1. one N2 molecule on free-standing pristine graphene, in its physisorption well: r2SCAN+rVV10 distance of its centre of mass from the sheet's mid-plane 3.21 Å, acute angle between the molecule's axis and the sheet's normal 90 degrees, Bader charge of the molecule -0.01 e, shortest distance from the molecule's N to the sheet's C 3.33 Å, N-N bond length in the molecule 1.099 Å, largest displacement of an atom of the sheet 0.02 Å
2. one N2 molecule on unsupported monolayer 1H-MoS2 with a double S vacancy spanning both faces at the shortest possible distance, in its physisorption well: r2SCAN+rVV10 (remark: the molecule can also react with the sheet) distance of its centre of mass from the sheet's mid-plane 4.17 Å, lateral distance of its centre of mass from the defect's centre 0.38 Å, acute angle between the molecule's axis and the sheet's normal 58 degrees, Bader charge of the molecule -0.02 e, shortest distance from the molecule's N to the sheet's Mo 4.18 Å, shortest distance from the molecule's N to the sheet's S 3.74 Å